Calculated properties

When rhombohedral Ir₂Te₃ [R3̄c] is calculated with DFT-r2SCAN, the theoretical density is 10.93 g/cm^3, the energy above the convex hull of competing phases is 55 meV/atom, the E_coh per atom is 4.47 eV/atom and the N(EF) is 0.05 per eV per atom.
We ran DFT-r2SCAN on cubic perovskite KPaO₃ and found that its theoretical density is 6.39 g/cm^3, its energy above the convex hull of competing phases is -63 meV/atom and its E_coh per atom is 6.52 eV/atom.